First-principles data

- Cl-terminated Si(100)-(2×1) (one Cl per dimer atom), I atom (in H2ISi; bonded to Si) of reacted SiH2I2 (split into ClH2ISi (with Cl from the slab, with no bond to the surface) and I (on Si)), coverage = 0.85/nm2: PBEsol ΔSCF on r2SCAN+rVV10 geometries (remark: not checked against measurements; other products may be lower) I 3d5/2 binding energy shift relative to I bonded to Si in gas-phase SiH2I2 -0.75 eV